According to PBEsol+D3(BJ), the (11-20) wurtzite cadmium sulphide surface (P63mc) (6.2 Å thick) has an electron affinity (EA) of 3.7 eV. In the lab, CdS (P63mc) shows an electron affinity of 4.5 eV (n-type). According to DFT (r2SCAN), the (10-10) wurtzite cadmium oxide surface (12.4 Å thick) has an electron affinity (EA) of 5.2 eV. According to PBE+D3(BJ), a (11-20) surface slab of strontium nitride fluoride (Sr2NF) (t_film ≈ 8 Å, surface ∥ parent {110}_cubic) has an electron affinity (EA) of 1.6 eV. According to r2SCAN+D3(BJ), an isolated sheet of Ga2SeS (R3m) (thickness of 2 layers) (remark: doubtful) has an electron affinity (EA) of 4.1 eV. According to HSE06@PBE, a sheet of LaOBiS2 (P4/nmm) (2 layers) has an electron affinity (EA) of 4.4 eV. At the DFT (PBEsol) level, the (010) MgZnO2 surface (Pmc21) (16.8 Å thick) shows an electron affinity (EA) of 3.6 eV. At the hybrid DFT (HSE06) level, the (11-20) GaAlPSb surface (P3m1) (8.2 Å thick) shows an electron affinity (EA) of 3.6 eV. At the DFT (PBEsol) level, the (11-20) alpha-germanium telluride surface (16.9 Å thick) shows an electron affinity (EA) of 4.0 eV. Experimentally, GeTe (R3m) has an electron affinity of 4.2 eV (2e+20 carriers per cm³, from Al-Al2O3-GeTe junction, tunnelling). According to HSE06@PBE, the (11-20) GaAlN2 surface (P3m1) (9.4 Å thick) has an electron affinity (EA) of 3.1 eV. At the hybrid DFT (HSE06) level, a (001) slab of cesium triiodide (CsI3) (Pnma) (10.1 Å thick) shows an electron affinity (EA) of 3.8 eV. According to PBE+D3(BJ), an isolated sheet of Sn2S3Se (Cm) (layer count 1) (remark: doubtful) has an electron affinity (EA) of 5.1 eV. At the hybrid DFT (HSE06) level, the (010) marcasite-type ruthenium diantimonide surface (Pnnm) (16.7 Å thick) (remark: doubtful: the step to a band edge, which was taken from another method's bands, may not hold here) shows an electron affinity (EA) of 4.7 eV. At the DFT (PBE) level, the (10-10) ZrSiC2 surface (P63mc) (8.8 Å thick) shows an electron affinity (EA) of 3.7 eV. According to PBE+D3(BJ), an isolated sheet of 1T-tin diselenide (P-3m1) (layer count 1) has an electron affinity (EA) of 5.2 eV. Measurements on SnSe2 (P-3m1) find an electron affinity of 5.18 eV (n-type). At the HSE06@PBE level, an isolated sheet of ε-gallium telluride (P-6m2) (thickness of 2 layers) (remark: doubtful) shows an electron affinity (EA) of 3.7 eV. According to DFT (PBE), a (11-20) slab of sodium yttrium sulfide (NaYS2) (R-3m) (6.0 Å thick) has an electron affinity (EA) of 2.9 eV. At the PBE+D3(BJ) level, a sheet of BiSbS3 (R3m) (2 layers) (remark: doubtful) shows an electron affinity (EA) of 5.2 eV. According to RPBE, the (101) ScAlN2 surface (I41/amd) (7.7 Å thick) has an electron affinity (EA) of 1.8 eV. At the PBE+D3(BJ) level, a (110) surface slab of indium antimonide (InSb) (around 12 angstroms thick, outermost antimony swapped out for arsenic) shows an electron affinity (EA) of 4.0 eV. According to HSE06@PBE, the (001) surface of monoclinic ZrO2 (P21/c) (7.8 Å film) has an electron affinity (EA) of 2.6 eV. When ZrO2 (phase not stated) is measured, the electron affinity is 2.5 eV. At the vdW-DF-C09 level, the (100) VSnO4 surface (Cmmm) (13.0 Å thick) shows an electron affinity (EA) of 6.4 eV. At the DFT (PBE) level, a (110) slab of lutetium pyrosilicate (Lu2Si2O7) (C2/m) (10.7 Å thick) shows an electron affinity (EA) of 2.5 eV. According to DFT (PBE), an isolated sheet of Sn4Se5S3 (Cm) (thickness of 2 layers) (remark: doubtful) has an electron affinity (EA) of 5.4 eV. At the r2SCAN+rVV10 level, a sheet of Sb4SeTe5 (C2/m) (2 layers) shows an electron affinity (EA) of 4.4 eV.